Computed values

amorphous HfO2 at 6.7 OH·nm⁻² bearing the O-MoH(C5H5)2* species left when Cp2MoH2 reacts with O-H* and gives off H2, reaction MoH(C5H5)2* + H2 → MoH2(C5H5)* + CpH, 1.19 nm² cell, gas at 10 Pa; transition-state theory on rev-vdW-DF2//r2SCAN+rVV10 (remark: not checked against measurements; a lower path may exist; one patch of a glass that a learned potential made; the reference surface relaxed to a lower form; with estimated vibrations); common logarithm of the forward reaction rate coefficient (per second, from the adsorbed state) at 250 °C -3.8
α-cristobalite SiO2(101) with 4.9 single silanols per nm², HfCl4 adsorbed on a full inhibitor layer of (dimethylamino)trimethylsilane (bound by SiMe3(NMe2) + H* → SiC3H9* + C2H7N; 2.5 per nm²), less one molecule per cell,, 1.63 nm² cell; r2SCAN+rVV10 (remark: not checked against measurements); molecular adsorption energy (negative if bound) -1.13 eV
clean (100) surface of TiN, reaction Ru(tmm)(CO)3 → Ru(tmm)(CO)2* + CO* (Ru(tmm)(CO)3 = tricarbonyl(trimethylenemethane)ruthenium) at a full inhibitor layer of 1,3-dimethylimidazol-2-ylidene (bound by IMe → C5H7N2* + ½ H2; 3.4 per nm²), less one molecule per cell,, 1.78 nm² cell; r2SCAN+rVV10 (remark: not checked against measurements; a higher saddle may lie on the way; an unconfirmed saddle; its electronic state is in doubt); transition-state level, with the zero of energy at the separated reactants 0.65 eV; transition-state energy relative to the adsorbed state 1.48 eV; increase in TS energy caused by the inhibitor, relative to the uninhibited surface, each at its best site 1.42 eV
bare Co(0001), reaction Ru(tmm)(CO)3 → Ru(tmm)(CO)2* + CO* (Ru(tmm)(CO)3 = tricarbonyl(trimethylenemethane)ruthenium) at a full inhibitor layer of butanal (bound by butanal → C4H7O* + ½ H2; 6.1 per nm²), 1.47 nm² cell; rev-vdW-DF2//r2SCAN+rVV10 (remark: not checked against measurements; from a constrained structure, not a true saddle; the inhibitors move aside, over an unknown barrier); transition-state level, with the zero of energy at the separated reactants 5.84 eV; transition-state energy relative to the adsorbed state 6.16 eV; increase in TS energy caused by the inhibitor, relative to the uninhibited surface, each at its best site 8.24 eV
bare W(110), reaction Si(OH)(OtBu)3 → Si(OtBu)3* + OH* (Si(OH)(OtBu)3 = tris(tert-butoxy)(hydroxy)silane) at a full inhibitor layer of butanethiol (bound by BuSH → C4H9S* + ½ H2; 6.1 per nm²), 1.48 nm² cell, gas at 10 Pa; transition-state theory on optB88-vdW//r2SCAN+rVV10 (remark: not checked against measurements; a surface atom is drawn up, over an unknown barrier; from a constrained structure, not a true saddle; its electronic state is in doubt; with estimated vibrations); activation energy of the reaction from the adsorbed state, from the local Arrhenius slope at 250 °C 9.78 eV; common logarithm of the forward reaction rate coefficient (per second, from the adsorbed state) at 250 °C -82.8; log10 of the reaction probability at 250 °C -95.1
bare (0001) face of ruthenium, tricarbonyl(trimethylenemethane)ruthenium adsorbed on a full inhibitor layer of (dimethylamino)trimethylsilane (bound by SiMe3(NMe2) → SiC5H14N* + ½ H2; 1.9 per nm²), 1.57 nm² cell; rev-vdW-DF2//r2SCAN+rVV10 (remark: not checked against measurements; it binds more strongly between the inhibitors); molecular adsorption energy (negative if bound) -0.33 eV
bare Mo(110), MoCl5 adsorbed on a full inhibitor layer of CF3C2H4SH (bound by CF3C2H4SH → C3H4SF3* + ½ H2; 5.9 per nm²), 1.54 nm² cell, gas at 10 Pa; transition-state theory on r2SCAN+rVV10 (remark: not checked against measurements; with estimated vibrations); log₁₀ of the equilibrium fractional surface coverage of the undissociated molecule at 400 °C, reactions excluded -10.0
bare (111) face of copper, reaction Ru(PhEt)(Et-chd) → Ru(PhEt)* + Et-chd* (Ru(PhEt)(Et-chd) = (1-ethyl-1,4-cyclohexadiene)(ethylbenzene)ruthenium) at a full inhibitor layer of pyridine (bound by pyridine → C5H4N* + ½ H2; 4.7 per nm²), 1.48 nm² cell, gas at 10 Pa; transition-state theory on r2SCAN+rVV10 (remark: not checked against measurements; a surface atom is drawn up, over an unknown barrier; from a constrained structure, not a true saddle; its electronic state is in doubt; the final products' energy is unknown; with estimated vibrations); log₁₀ of the net reaction rate per surface site (s⁻¹) at 150 °C, side reactions ignored -40.7; log₁₀ of the net reaction rate per surface site (s⁻¹) at 250 °C, side reactions ignored -32.8; log₁₀ of the net reaction rate per surface site (s⁻¹) at 350 °C, side reactions ignored -27.4
OH-terminated a-WO3 (4.1 OH/nm²) as a model for tungsten native oxide, HfCl4 adsorbed on a full inhibitor layer of butylphosphonic acid (bound by BuPO3H2 + OH* → PC4H10O3* + H2O; 1.4 per nm²), 1.46 nm² cell, gas at 10 Pa; transition-state theory on HSE06-D3(BJ)//r2SCAN+rVV10 (remark: not checked against measurements; one patch of a glass that a learned potential made; the adsorbed precursor has a lower state, perhaps behind a barrier; with estimated vibrations); log₁₀ of the equilibrium fractional surface coverage of the undissociated molecule at 250 °C, reactions excluded -1.5
H-terminated Si0.5Ge0.5(100)-(2×1) (one H per dimer atom), reaction Ge-H* + MoCl5 → Ge-MoCl4* + HCl, 1.22 nm² cell; HSE06-D3(BJ)//r2SCAN+rVV10 with a ωB97M-V cluster correction (remark: not checked against measurements; one random arrangement of the alloy); energy of the adsorbed products relative to the separated reactants -1.16 eV; energy of the separated products relative to the separated reactants -1.01 eV; desorption energy E_des of the gas-phase product 0.15 eV
2×1-reconstructed Si(100) with both atoms of each dimer terminated by one H apiece, reaction Ru(acac)2(CO)2 → Ru(acac)(CO)2* + acac* (opening one of the surface's Si-Si bonds; Ru(acac)2(CO)2 = bis(acetylacetonato)dicarbonylruthenium), 2.36 nm² cell; optB88-vdW//r2SCAN+rVV10 (remark: not checked against measurements; other bonds change too); energy of the adsorbed products relative to the separated reactants 0.11 eV
NH2/NH-terminated amorphous Si3N4 (4.3 NH2/nm², 4.3 NH/nm²), reaction N-H* + Ru(EtCp)2 → N-Ru(EtCp)* + EtCpH (Ru(EtCp)2 = bis(ethylcyclopentadienyl)ruthenium) at a full inhibitor layer of 1,2-ethanedithiol (bound by ethanedithiol + NH2* → C2H5S2* + NH3; 3.4 per nm²), less one molecule per cell,, 1.16 nm² cell, gas at 10 Pa; transition-state theory on optB88-vdW//r2SCAN+rVV10 (remark: not checked against measurements; a lower path may exist; an unconfirmed saddle; its edge-sharing tetrahedra may be unusually reactive; one patch of a glass that a learned potential made; the reference layer relaxed to a lower form; the separated products may be too high; the slab has a lower form; with estimated vibrations); log₁₀ of the net reaction rate per surface site (s⁻¹) at 150 °C, side reactions ignored -21.8; log₁₀ of the net reaction rate per surface site (s⁻¹) at 250 °C, side reactions ignored -17.9; log₁₀ of the net reaction rate per surface site (s⁻¹) at 350 °C, side reactions ignored -15.2
θ-TaN(0001) terminated by a full layer of NH at the next N sites, (dimethylamino)trimethylsilane adsorbed, 0.89 nm² cell; RPBE//r2SCAN+rVV10 (remark: not checked against measurements; a structure isn't fully relaxed; its electronic state is in doubt); molecular adsorption energy (negative if bound) 0.40 eV
disordered RuO2 layer on Ru(0001), with 3.8 OH per nm² (a model of ruthenium's native oxide), carrying the product of O-H* + MoOF4 → O-MoOF3* + HF, H2 adsorbed, 1.57 nm² cell; r2SCAN+rVV10 (remark: one patch of a glass that a learned potential made); change in the surface-normal dipole moment per cell on adsorption, positive if its positive end is on the vacuum side 0.02 e Å; work function change ΔΦ on adsorption -0.02 eV; vibrational zero-point term in the adsorption energy 0.05 eV; molar entropy of adsorption (harmonic) at 250 °C and 1 bar -70 J/(mol K)